Calculated properties

1. monoclinic sodium chromite [C2/m], biaxial ε<sub>∥</sub> = -3%, (001) plane: DFT-PBEsol maximum first-shell bond length around chromium 1.985 angstrom, strain perpendicular to the (001) plane 1.897 %